RPBE ΔSCF on r2SCAN+rVV10 geometries predicts that a surface Mo atom (bonded to H and 10 Mo; level with the adsorbate-free surface's top heavy atom; one of 6 alike) beside reacted AsH3 (split into As (on Mo) and 3 × H (on Mo)) on pristine molybdenum (110) substrate (at a coverage of 0.89/nm²) (remark: its lab check passed, but had no case like this; other products may be lower) has a BE(Mo 3d5/2) relative to the Fermi edge with single-line experimental calibration of 227.71 eV and a ΔBE(Mo 3d5/2) vs. the substrate peak of -0.18 eV.